Simulation summary

* B2 Ba1 Se5 Sr1 [P1, No. 1], in the BaSrB2S5 lattice: HSE06 calculated electronic band gap 2.5 eV
* MgCd2Be2Te5 [I-4m2], +1.12% shear strain between [001] and [110]: r²SCAN0 calculated electronic band gap 3.4 eV
* Ge1 S3 Sn1 [R-3, No. 148]: HSE06 calculated electronic band gap 0.7 eV; vs lab value: Ge1 S3 Sn1 (monoclinic): band gap = 2.23 eV
* Ge1 Si3 [Cc, No. 9], +3% uniaxial deformation along [100]: LDA calculated electronic band gap 0.0 eV